Simulation summary

Compound, Symmetry, Theory, Result
AcCe2Cs3S6, C2/m, r2SCAN+rVV10, DOS effective mass md* of the conduction band 1.4 m_e; conduction band effective density of states Nc at 300 K 4.2e+19 cm^-3; energy difference from the first conduction band to the next with the same spin 0.15 eV; valence-band density-of-states effective mass 30 m_e; valence band effective density of states Nv at 300 K 4e+21 cm^-3; energy separation to the next valence band of the same spin 2.02 eV
Mn5RbS8, P1, r2SCAN shifted to the HSE06 gap, 589 nm refractive index along an indicatrix axis inclined at 28° to a 2.74; refractive index at 589 nm in a direction 43° from the b axis 3.46; refractive index n for 589 nm light polarised at 35° to the c axis 3.39
cobalt monoxide (CoO), R-3m, r2SCAN+U, stiffness matrix element C11 292 GPa; stiffness matrix element C12 146 GPa; stiffness matrix element C13 141 GPa; stiffness matrix element C33 301 GPa; stiffness matrix element C44 87.3 GPa; stiffness matrix element C14 2.1 GPa
FeTi6Zn5, Immm, DFT-r2SCAN, mean net atomic charge of Ti from Bader analysis 1.15 e; mean net atomic charge of Fe from Bader analysis -1.49 e; mean net atomic charge of Zn from Bader analysis -1.08 e
Br7Cs3Ge2, I4/mmm, r2SCAN+rVV10, energy offset between the first and second valence bands 0.40 eV
C2LaRh, Amm2, DFT-r2SCAN, main component Vzz of the EFG tensor at C -3.80 ×10²¹ V/m²; carbon electric field gradient (EFG) asymmetry parameter 0.54
Ag3GaSr2, Pmm2, DFT-r2SCAN, main component Vzz of the EFG tensor at Ga 9.02 ×10²¹ V/m²; gallium electric field gradient (EFG) asymmetry parameter 0.11; Ga quadrupolar coupling magnitude 37.3 MHz; frequency of the uppermost Ga NQR line 18.7 MHz
Cu4MgSr, F-43m, DFT-r2SCAN, L* 84; color coordinate a* -1; b* coordinate in CIELAB colour space 12; CIELAB chroma 12
AgCl6RbSb, P312, r2SCAN+rVV10, average Bader volume of Rb 28.9 Å³; average Bader volume of Ag 19.6 Å³; average Bader volume of Sb 15.5 Å³; average Bader volume of Cl 33.7 Å³
CsCuPS4, I4/mcm, DFT-HSE06, calculated VBM–CBM gap 1.97 eV
Ga6Zr5, Cmmm, DFT-r2SCAN, bulk modulus B 120 GPa
Ti4Fe3Pd, P4/mmm, DFT-r2SCAN, Ti 3d orbital occupancy per atom 2.9; barycentre of the filled part of the Ti 3d band referenced to the Fermi energy -2.08 eV; Fe 3d orbital occupancy per atom 6.9; barycentre of the filled part of the Fe 3d band referenced to the Fermi energy -2.06 eV; Pd 4d orbital occupancy per atom 9.1; barycentre of the filled part of the Pd 4d band referenced to the Fermi energy -4.43 eV